H1 I1 O1 Sr1 (C2/m) | GGA-PBEsol | elastic Debye temperature θD: 166.1 K